Q: What does r2SCAN give for the (321) surface of Cs2Hg3Sn2 (space group I213) (remark: perhaps lowered by a distortion)?
A: The surface energy is 0.27 J/m2.

Q: What does HSE06 give for Tl2MnF6 (space group F-43m)?
A: The calculated least direct gap is 2.63 eV, the density is 6.09 g/cm³ and the energy above competing phases is 83 meV/atom.

Task: estimate the r2SCAN result for the (0001) surface of LiMgSc5V2N8 (space group R3m).
Answer: surface energy 0.79 J/m2

Task: estimate the r2SCAN result for Ti5Co8Cu2In5 (space group I4/m, no. 87) (remark: the magnetic order is undecided).
Answer: net moment 0.00 μB/atom

Q: What does r2SCAN give for Ti6GaC (space group R-3, no. 148)?
A: The volume is 15.5 Å³/atom.

Task: estimate the r2SCAN result for zinc orthosilicate (Zn2SiO4) (space group Imma, no. 74).
Answer: shear modulus 35 GPa and Young's modulus 93 GPa

Q: What does r2SCAN give for FeCo3BeB (space group C2)?
A: The density is 7.65 g/cm³, the energy above competing phases is 71 meV/atom, the cohesive energy is 4.99 eV/atom and the states at Fermi level is 0.47 per eV per atom.

Task: estimate the r2SCAN result for SrGeO2 (space group Pnma, no. 62).
Answer: net moment 0.00 μB/atom